MnAl2O4 spinel [Fd-3m]; PW91; maximum spin magnetic moment on a single atom 4.493 Bohr magnetons; vs experimental value: ordered moment = 3.3 μB (spinel, for Mn, neutron diffraction)
Fe3Ni5B4 [Pm]; DFT (PBE); magnetic moment 0.56 Bohr magnetons per atom